Calculations on Tl3YO6 (space group Ia-3) with r²SCAN yield a density of 8.82 g/cm³, an energy above competing phases of 32 meV/atom and a cohesive energy of 4.26 eV/atom.

Calculations on KS9 (space group P2_1) with r2SCAN+rVV10 yield a density of 1.95 g/cm³, an energy above competing phases of 33 meV/atom and a cohesive energy of 3.08 eV/atom.

With r²SCAN, we obtain for MgSc6C2O6 (space group Fmmm) a density of 3.88 g/cm³, an energy above competing phases of 48 meV/atom and a cohesive energy of 6.66 eV/atom.

With r²SCAN, we obtain for MgAl2As2Te (space group Cmc21) a density of 3.77 g/cm³, an energy above competing phases of 75 meV/atom and a cohesive energy of 3.51 eV/atom.

With r²SCAN, we obtain for ordered CdSn0.25Ge0.75N2 (space group P1) a density of 6.80 g/cm³ and a cohesive energy of 3.64 eV/atom.

With r2SCAN+rVV10, we obtain for CdBeS2 (space group P41212) a density of 3.93 g/cm³, an energy above competing phases of 80 meV/atom and a cohesive energy of 3.77 eV/atom.

With r²SCAN, we obtain for Cs2GeTe2S (space group C2/m) a density of 3.97 g/cm³, an energy above competing phases of 8 meV/atom and a cohesive energy of 3.04 eV/atom.

Calculations on VNiSi (space group P-62m) with r²SCAN yield a density of 6.25 g/cm³, an energy above competing phases of -57 meV/atom, a cohesive energy of 5.27 eV/atom and a states at Fermi level of 0.11 per eV per atom.

With r²SCAN, we obtain for Li4Cu2SbAsS8 (space group P-4) a density of 3.12 g/cm³, an energy above competing phases of 14 meV/atom and a cohesive energy of 3.44 eV/atom.

Calculations on CuBe2AlO4 (space group P-3m1) with r²SCAN yield a density of 4.32 g/cm³, an energy above competing phases of 2 meV/atom and a cohesive energy of 5.94 eV/atom.

Calculations on Pr2PdSn6 (space group Cmmm) with r²SCAN yield a density of 7.61 g/cm³, an energy above competing phases of -4 meV/atom and a states at Fermi level of 0.36 per eV per atom.

Calculations on LiBa2B5O10 (space group P2_1/m) with r²SCAN yield a density of 3.93 g/cm³, an energy above competing phases of -21 meV/atom and a cohesive energy of 6.46 eV/atom.

With r2SCAN+rVV10, we obtain for AgNb3VS8 (space group R3m) a density of 4.77 g/cm³, an energy above competing phases of 46 meV/atom, a cohesive energy of 5.17 eV/atom and a states at Fermi level of 0.36 per eV per atom.

With r²SCAN, we obtain for Tl3Sb3O11 (space group R-3) a density of 8.61 g/cm³, an energy above competing phases of 114 meV/atom and a cohesive energy of 3.83 eV/atom.

With vdW-DF-cx, we obtain for RbSi3BP4 (space group P2_1/m) a density of 2.53 g/cm³ and an energy above competing phases of 47 meV/atom.

Calculations on Tl4Pb8Bi4HTe16 (space group I4mm) (spin-paired calculation) with r²SCAN yield a density of 8.00 g/cm³, a cohesive energy of 2.70 eV/atom and a states at Fermi level of 0.178 per eV per atom.